First-principles data

formula; case; functional; remark; thermodynamic transition level ε(0/-2) relative to the valence band maximum of amorphous HfO2 [eV]
an O vacancy near the interface of amorphous HfO2 on amorphous SiO2; 0.8 Å into the amorphous SiO2 from interface 1; TASK; "one site in one model; a nearby site is lower; a lower state of another sort isn't counted; includes a wider rearrangement of the stack; an unsure charge correction; the same calculation in HSE06 missed its lab check"; 4.97